Simulation summary

At the vdW-DF-cx level, ZrAg₃NaSe₂S₂ in #35 shows an enthalpy of formation of -0.7 eV per atom.